Simulation summary

At the r2SCAN+U level, triclinic perovskite bismuth nickel oxide shows a heat of formation of -1.19 eV per atom. At the DFT (r2SCAN) level, BaAgSeF (space group P4/nmm, no. 129) shows a heat of formation of -2.28 eV per atom.